{"compound": "Y4GaBi", "space_group": "C2/c, no. 15", "method": "r2SCAN", "Drude plasma energy ħΩ_p [eV]": 1.76, "Fermi velocity vF (rms) [×10⁵ m/s]": 2.28, "ρ·λ [×10⁻¹⁶ Ω m²]": 41.6, "lowest Drude plasma frequency [eV]": 1.30, "max. plasma freq. [eV]": 2.15, "ρλ product along the best axis [×10⁻¹⁶ Ω m²]": 36.2}
{"compound": "FeNi3", "space_group": "I4/mmm", "method": "r2SCAN", "Drude plasma energy ħΩ_p [eV]": 6.34, "Fermi velocity vF (rms) [×10⁵ m/s]": 3.98, "ρ·λ [×10⁻¹⁶ Ω m²]": 8.14, "lowest Drude plasma frequency [eV]": 6.31, "max. plasma freq. [eV]": 6.40, "ρλ product along the best axis [×10⁻¹⁶ Ω m²]": 7.56}